a free-standing (010) film of 6 cation layers cut from non-polar orthorhombic (Pbcn) ZrO2, indexed on a 5.0 × 5.6 × 5.2 Å cell, with 1 H2O taken up on each face per 26 Å² cell by LDA on r2SCAN+rVV10 geometries (remark: the same calculation in r2SCAN+rVV10 missed its lab check; the Pbcn crystal isn't quite a minimum; the bare film is only metastable; it may have no barrier to the lower form; only metastable) → adsorption energy per H<sub>2</sub>O relative to the bare film (negative if favorable) -3.371 eV
Hf<sub>2</sub>Si<sub>2</sub>O<sub>5</sub>N<sub>2</sub> in the amorphous state, reaction Si-O + HCl → Si-Cl + H-O of one molecule with one Si-O bond, attack at the Si of one SiO2N2 unit, 1.67 Å bond taken as typical, leaving O shared by 2 Si with a bridging angle of 129° by PBE0-D3(BJ) on r2SCAN+rVV10 geometries (remark: not checked against measurements; a learned potential made the glass; other bonds change too; the search is unsure in glasses with a metal) → energy of the pre-reaction complex relative to the gas-phase molecule and the bare glass 1.42 eV
reaction MoCp(CO)2(NO)* + O* → Mo(cyclo[CCHCHCHCH])(CO)2(NO)* + OH* on Mo(321) precovered with 10.8 O per nm², slab cell with a surface area of 1.67 nm² by RPBE//rev-vdW-DF2 → reaction barrier referenced to the separately adsorbed reactants 2.64 eV
cubic Y<sub>2</sub>O<sub>3</sub>, N<sub>O</sub>-V<sub>O</sub> pair, charge +1, C1 symmetry, local vibrational mode: the only one, mainly a stretch of Y-N by HSE06 at r2SCAN's lattice (remark: its lab check passed, but had no case like this) → harmonic frequency 673 cm-1